Computed values

DFT (r2SCAN) run on orthorhombic BNi2 (Fddd, no. 70) finished: magnetic moment = 0.00 μB/atom